Pb3SnS2Se2 (No. 47), -3% axial strain in the [100] direction by DFT-PBE -> longest Pb bond length in the first coordination shell 3.066 angstrom, strain averaged over the two transverse directions 0.919 %
Pb2ZrTiO6 (No. 25), (001)-plane biaxial strain: +2.4% by DFT-PBE -> longest Pb bond length in the first coordination shell 2.995 angstrom, ε⊥ (normal to the (001) plane) -4.734 %
Pb2O3 (No. 63), +2% axial strain in the [100] direction by DFT-PBEsol -> longest Pb bond length in the first coordination shell 2.908 angstrom, strain averaged over the two transverse directions -0.468 %
PbO (No. 31), (010)-plane biaxial strain: -0.8% by rev-vdW-DF2 -> longest Pb bond length in the first coordination shell 2.433 angstrom, ε⊥ (normal to the (010) plane) 0.560 %